First-principles data

PBEsol run on tetragonal (P42/nmc) Hf0.5Zr0.5O2 co-doped with La on 3.12% and Y on 3.12% of the cation sites, with compensating vacancies on 1.56% of the O sites, stress-free, Hf15Zr15LaYO63 SQS supercell, one configuration (remark: the same calculation in r2SCAN+rVV10 missed its lab check; the tetragonal cell is distorted, and is tetragonal only on average; the cell is held, and may deform if free; linear only in small fields; the atoms moved further after the cell was relaxed, which leaves some stress) finished: tr(ε^S)/3 (static, relative) = 42.2, smallest principal component of the clamped static dielectric tensor = 22.3, intermediate principal static dielectric constant at constant strain = 47.1, largest principal static dielectric constant at fixed strain = 57.1
PBEsol run on polar orthorhombic (Pca21) Hf0.5Zr0.5O2 with Y on 12.5% of the cation sites and compensating vacancies on 3.12% of the O sites, (111) film, 0% epitaxial strain, one Hf14Zr14Y4O62 SQS supercell (remark: not checked against measurements) finished: tr(ε^S)/3 (static, relative) = 26.0, static dielectric constant normal to the film at fixed strain = 25.4, average high-frequency dielectric constant ε∞ = 5.14, κ along the long axis a (static, fixed strain) = 21.8, εb at fixed strain (static) = 26.2, static relative permittivity εr along the polar c-axis at constant strain = 29.9
r²SCAN+rVV10 run on P21/c Hf0.5Zr0.5O2 with 3.12% of the cations replaced by Ba, charge-balanced by O vacancies at 1.56% site concentration, coherent with the (001) plane of the polar phase at +3% biaxial strain, in its own most stable orientation, one SQS supercell (Zr16Hf15BaO63) (remark: not checked against measurements) finished: tr(ε^S)/3 (static, relative) = 19.3, out-of-plane static dielectric constant at constant strain, long and twofold axes lying in the film plane = 20.9, average high-frequency dielectric constant ε∞ = 4.69, smallest principal component of the clamped static dielectric tensor = 16.5, intermediate principal static dielectric constant at constant strain = 20.4, largest principal static dielectric constant at fixed strain = 21.1
PBEsol run on P21/c monoclinic ZrO2 with cation-site Al (6.25%) and anion-site F (3.12%), stress-free, Zr30Al2O62F2 SQS supercell, one configuration finished: tr(ε^S)/3 (static, relative) = 20.3, smallest principal component of the clamped static dielectric tensor = 16.6, intermediate principal static dielectric constant at constant strain = 21.4, largest principal static dielectric constant at fixed strain = 22.8
PBEsol run on carbon-doped Hf0.5Zr0.5O2, monoclinic P21/c polymorph, 6.25% cation-site doping, stress-free, Hf15Zr15C2O64 SQS supercell, one configuration finished: tr(ε^S)/3 (static, relative) = 18.2, smallest principal component of the clamped static dielectric tensor = 15.9, intermediate principal static dielectric constant at constant strain = 18.9, largest principal static dielectric constant at fixed strain = 19.7
r2SCAN run on monoclinic (P21/c) ZrO2 with Gd on 6.25% and Ti on 3.12% of cation sites and compensating vacancies on 1.56% of O sites, stress-free, Zr29Gd2TiO63 SQS supercell, one configuration finished: tr(ε^S)/3 (static, relative) = 20.3, smallest principal component of the clamped static dielectric tensor = 17.4, intermediate principal static dielectric constant at constant strain = 21.0, largest principal static dielectric constant at fixed strain = 22.6
r2SCAN run on monoclinic (P21/c) HfO2 with Bi on 6.25% of the cation sites and compensating vacancies on 1.56% of the O sites, stress-free, one quasi-random Hf30Bi2O63 cell finished: tr(ε^S)/3 (static, relative) = 18.5, smallest principal component of the clamped static dielectric tensor = 15.6, intermediate principal static dielectric constant at constant strain = 19.5, largest principal static dielectric constant at fixed strain = 20.6
LDA run on O-deficient t-Hf0.5Zr0.5O2 (P42/nmc) with 1.56% of O sites vacant and uncompensated, coherent with the (111) plane of the polar phase at +2% biaxial strain, in its own most stable orientation, one SQS supercell (Hf16Zr16O63) (remark: the same calculation in r2SCAN+rVV10 missed its lab check; the tetragonal cell is distorted, and is tetragonal only on average) finished: tr(ε^S)/3 (static, relative) = 39.9, static permittivity normal to the film at fixed strain, with its fourfold axis at about 55° to the film's normal = 29.1, smallest principal component of the clamped static dielectric tensor = 18.9, intermediate principal static dielectric constant at constant strain = 37.8, largest principal static dielectric constant at fixed strain = 63.0
HSE06 run on monoclinic (P21/c) Hf0.5Zr0.5O2 with Y on 6.25% of the cation sites, compensating vacancies on 1.56% of the O sites and uncompensated vacancies on 3.12% of the O sites, stress-free, one quasi-random Hf15Zr15Y2O61 cell (remark: not checked against measurements; only r2SCAN+rVV10 found the lowest electronic state) finished: tr(ε^S)/3 (static, relative) = 18.6, average high-frequency dielectric constant ε∞ = 4.74, smallest principal component of the clamped static dielectric tensor = 16.9, intermediate principal static dielectric constant at constant strain = 18.7, largest principal static dielectric constant at fixed strain = 20.2
LDA run on Hf0.5Zr0.5O2 in the tetragonal P42/nmc phase with 6.25% titanium substitution on the cation sublattice, coherent with the (001) plane of the polar phase at 0% biaxial strain, in its own most stable orientation, one SQS supercell (Hf15Zr15Ti2O64) (remark: the same calculation in r2SCAN+rVV10 missed its lab check) finished: tr(ε^S)/3 (static, relative) = 48.2, out-of-plane static permittivity at fixed strain, fourfold axis in plane = 66.4, smallest principal component of the clamped static dielectric tensor = 19.3, intermediate principal static dielectric constant at constant strain = 49.4, largest principal static dielectric constant at fixed strain = 76.1
r²SCAN+rVV10 run on polar orthorhombic (Pca21) ZrO2 with Ba on 6.25% of the cation sites and compensating vacancies on 3.12% of the O sites, (111) film, 0% epitaxial strain, one Zr30Ba2O62 SQS supercell (remark: not checked against measurements) finished: tr(ε^S)/3 (static, relative) = 25.8, static dielectric constant normal to the film at fixed strain = 26.7, average high-frequency dielectric constant ε∞ = 4.98, κ along the long axis a (static, fixed strain) = 22.7, εb at fixed strain (static) = 25.6, static relative permittivity εr along the polar c-axis at constant strain = 29.0
LDA run on polar orthorhombic (Pca21) ZrO2 with Ba on 3.12% of the cation sites and compensating vacancies on 1.56% of the O sites, (001) film, +2% epitaxial strain, one Zr31BaO63 SQS supercell (remark: not checked against measurements) finished: tr(ε^S)/3 (static, relative) = 27.2, static dielectric constant normal to the film at fixed strain = 28.4, average high-frequency dielectric constant ε∞ = 5.46, κ along the long axis a (static, fixed strain) = 23.4, εb at fixed strain (static) = 29.8, static relative permittivity εr along the polar c-axis at constant strain = 28.4
r²SCAN+rVV10 run on orthorhombic (oIII, Pca2_1) ZrO2 with 3.12% of its oxygen sites left vacant without charge compensation, (111)-oriented layer strained 0% along both in-plane axes, Zr32O62 cell (remark: not checked against measurements) finished: tr(ε^S)/3 (static, relative) = 25.0, static dielectric constant normal to the film at fixed strain = 25.2, average high-frequency dielectric constant ε∞ = 5.51, κ along the long axis a (static, fixed strain) = 21.8, εb at fixed strain (static) = 26.6, static relative permittivity εr along the polar c-axis at constant strain = 26.5
PBEsol run on tetragonal (P42/nmc) HfO2 co-doped with La on 6.25% and Al on 6.25% of the cation sites, with compensating vacancies on 3.12% of the O sites, stress-free, Hf28La2Al2O62 SQS supercell, one configuration (remark: the same calculation in r2SCAN+rVV10 missed its lab check; the tetragonal cell is distorted, and is tetragonal only on average) finished: tr(ε^S)/3 (static, relative) = 26.7, smallest principal component of the clamped static dielectric tensor = 23.8, intermediate principal static dielectric constant at constant strain = 27.4, largest principal static dielectric constant at fixed strain = 28.9
r2SCAN run on P21/c monoclinic Hf0.5Zr0.5O2 with cation-site Gd (6.25%) and anion-site F (3.12%), stress-free, Hf15Zr15Gd2O62F2 SQS supercell, one configuration finished: tr(ε^S)/3 (static, relative) = 18.7, smallest principal component of the clamped static dielectric tensor = 15.7, intermediate principal static dielectric constant at constant strain = 19.3, largest principal static dielectric constant at fixed strain = 21.0
PBEsol run on cation–anion codoped Pca2₁ ZrO2 (Sc on 6.25% of cation sites, F on 3.12% of anion sites), stress-free, Zr30Sc2O62F2 SQS supercell, one configuration finished: tr(ε^S)/3 (static, relative) = 25.5, κ along the long axis a (static, fixed strain) = 22.1, εb at fixed strain (static) = 27.5, static relative permittivity εr along the polar c-axis at constant strain = 27.0
r²SCAN+rVV10 with PBEsol's Born charges and ε∞ run on KNbO3 with the perovskite structure, (001)-oriented film under 0% biaxial strain, space group R3m, pseudocubic axes with a ≤ b, single domain, 0 K, constant strain (remark: this method missed its lab check; the cell is polar, so this may be a frozen ferroelectric's response) finished: ⟨εs⟩ = 42.3, out-of-plane static dielectric constant = 41.8, static dielectric constant along a = 42.5, static relative permittivity along the b axis = 42.5, static relative permittivity along the c axis = 41.8
LDA run on P21/c Hf0.5Zr0.5O2 with 3.12% of the cations replaced by Zn, charge-balanced by O vacancies at 1.56% site concentration, stress-free, Zr16Hf15ZnO63 SQS supercell, one configuration finished: tr(ε^S)/3 (static, relative) = 18.3, smallest principal component of the clamped static dielectric tensor = 15.2, intermediate principal static dielectric constant at constant strain = 19.1, largest principal static dielectric constant at fixed strain = 20.6
PBEsol run on polar orthorhombic (Pca21) HfO2 with Sr on 3.12% of the cation sites and compensating vacancies on 1.56% of the O sites, (111) film at +1% biaxial strain, one quasi-random Hf31SrO63 cell (remark: not checked against measurements) finished: tr(ε^S)/3 (static, relative) = 23.4, static dielectric constant normal to the film at fixed strain = 22.8, average high-frequency dielectric constant ε∞ = 5.07, κ along the long axis a (static, fixed strain) = 20.9, εb at fixed strain (static) = 25.2, static relative permittivity εr along the polar c-axis at constant strain = 24.0
PBEsol run on orthorhombic Pca21 ZrO2 in which Ge occupies 12.5% of the cation sites as a cluster of neighbouring dopants, no external stress, supercell composition Zr28Ge4O64 finished: tr(ε^S)/3 (static, relative) = 28.1, κ along the long axis a (static, fixed strain) = 21.4, εb at fixed strain (static) = 29.3, static relative permittivity εr along the polar c-axis at constant strain = 33.6
PBEsol run on P42/nmc tetragonal HfO2, Be on 3.12% of cation sites, compensating O vacancies on 1.56% of O sites, coherent with the (001) plane of the polar phase at -2% biaxial strain, in its own most stable orientation, one SQS supercell (Hf31BeO63) (remark: the same calculation in r2SCAN+rVV10 missed its lab check; the tetragonal cell is distorted, and is tetragonal only on average) finished: tr(ε^S)/3 (static, relative) = 31.9, out-of-plane static permittivity at fixed strain, fourfold axis in plane = 38.0, smallest principal component of the clamped static dielectric tensor = 19.3, intermediate principal static dielectric constant at constant strain = 35.1, largest principal static dielectric constant at fixed strain = 41.3
r2SCAN run on cation–anion codoped Pca2₁ ZrO2 (La on 3.12% of cation sites, Cl on 1.56% of anion sites), stress-free, Zr31LaO63Cl SQS supercell, one configuration finished: tr(ε^S)/3 (static, relative) = 26.6, κ along the long axis a (static, fixed strain) = 22.5, εb at fixed strain (static) = 29.0, static relative permittivity εr along the polar c-axis at constant strain = 28.3
r2SCAN run on polar orthorhombic (Pca21) HfO2 with Al on 6.25% of the cation sites and compensating vacancies on 1.56% of the O sites, (111) film, -1% epitaxial strain, one Hf30Al2O63 SQS supercell (remark: not checked against measurements) finished: tr(ε^S)/3 (static, relative) = 23.6, static dielectric constant normal to the film at fixed strain = 24.7, average high-frequency dielectric constant ε∞ = 4.61, κ along the long axis a (static, fixed strain) = 18.9, εb at fixed strain (static) = 23.6, static relative permittivity εr along the polar c-axis at constant strain = 28.3
LDA run on rutile TiO2, (111) film at +3% biaxial strain, space group Cc, the ideal rutile cell's axes a ≤ b, single domain at 0 K and fixed strain (remark: the same calculation in r2SCAN+rVV10 missed its lab check; functionals disagree on how polar it is; the cell is polar, so this may be a frozen ferroelectric's response; undoped rutile TiO2 comes out much too soft) finished: ⟨εs⟩ = 395, out-of-plane static dielectric constant = 221, static dielectric constant along a = 260, static relative permittivity along the b axis = 260, static relative permittivity along the c axis = 670
PBEsol run on tetragonal (P42/nmc) Hf0.5Zr0.5O2 with Sr on 3.12% of the cation sites and compensating vacancies on 1.56% of the O sites, clamped to the polar phase's (001) plane at -2% biaxial strain, in its own lowest orientation, one quasi-random Zr16Hf15SrO63 cell (remark: the same calculation in r2SCAN+rVV10 missed its lab check; linear only in small fields) finished: tr(ε^S)/3 (static, relative) = 51.7, mechanically clamped static dielectric constant in the film's thickness direction, with the fourfold axis in that direction = 22.7, smallest principal component of the clamped static dielectric tensor = 22.4, intermediate principal static dielectric constant at constant strain = 57.4, largest principal static dielectric constant at fixed strain = 75.2
r²SCAN+rVV10 run on polar orthorhombic (Pca21) HfO2 with Er on 6.25% of the cation sites and compensating vacancies on 1.56% of the O sites, (111) film, +2% epitaxial strain, one Hf30Er2O63 SQS supercell (remark: not checked against measurements) finished: tr(ε^S)/3 (static, relative) = 23.9, static dielectric constant normal to the film at fixed strain = 22.2, average high-frequency dielectric constant ε∞ = 4.66, κ along the long axis a (static, fixed strain) = 20.0, εb at fixed strain (static) = 25.2, static relative permittivity εr along the polar c-axis at constant strain = 26.6
r2SCAN run on polar orthorhombic (Pca21) Hf0.5Zr0.5O2 with Al on 12.5% of the cation sites and Nb on 12.5% of the cation sites, stress-free, Hf12Zr12Al4Nb4O64 SQS supercell, one configuration finished: tr(ε^S)/3 (static, relative) = 34.1, κ along the long axis a (static, fixed strain) = 19.7, εb at fixed strain (static) = 40.2, static relative permittivity εr along the polar c-axis at constant strain = 42.4
r2SCAN run on HfO2 in the tetragonal P42/nmc phase with 3.12% tellurium substitution on the cation sublattice, stress-free, Hf31TeO64 SQS supercell, one configuration (remark: the same calculation in r2SCAN+rVV10 missed its lab check; the tetragonal cell is distorted, and is tetragonal only on average; the cell is held, and may deform if free; linear only in small fields; functionals disagree widely) finished: tr(ε^S)/3 (static, relative) = 36.5, smallest principal component of the clamped static dielectric tensor = 20.9, intermediate principal static dielectric constant at constant strain = 37.3, largest principal static dielectric constant at fixed strain = 51.3
PBEsol run on polar orthorhombic (Pca21) HfO2 with Ce on 12.5% of the cation sites, stress-free, one quasi-random Hf28Ce4O64 cell finished: tr(ε^S)/3 (static, relative) = 25.0, κ along the long axis a (static, fixed strain) = 22.1, εb at fixed strain (static) = 26.9, static relative permittivity εr along the polar c-axis at constant strain = 26.1
HSE06 run on P21/c-phase ZrO2 with 6.25% Si on cation sites, the dopants filling adjacent cation planes in turn, with the plane normal along the polar phase's b axis, no external stress, supercell composition Zr30Si2O64 finished: tr(ε^S)/3 (static, relative) = 18.6, smallest principal component of the clamped static dielectric tensor = 15.9, intermediate principal static dielectric constant at constant strain = 18.9, largest principal static dielectric constant at fixed strain = 21.0
r2SCAN run on tetragonal (P42/nmc) HfO2 with Y on 6.25% of the cation sites, Si on 3.12% of the cation sites and compensating vacancies on 1.56% of the O sites, stress-free, one quasi-random Hf29Y2SiO63 cell (remark: the same calculation in r2SCAN+rVV10 missed its lab check; the tetragonal cell is distorted, and is tetragonal only on average; the atoms moved further after the cell was relaxed, which leaves some stress) finished: tr(ε^S)/3 (static, relative) = 33.1, smallest principal component of the clamped static dielectric tensor = 21.6, intermediate principal static dielectric constant at constant strain = 35.8, largest principal static dielectric constant at fixed strain = 42.0
PBEsol run on polar orthorhombic (Pca21) HfO2 with Sn on 18.8% of the cation sites, stress-free, one quasi-random Hf26Sn6O64 cell finished: tr(ε^S)/3 (static, relative) = 22.8, κ along the long axis a (static, fixed strain) = 19.2, εb at fixed strain (static) = 24.3, static relative permittivity εr along the polar c-axis at constant strain = 24.8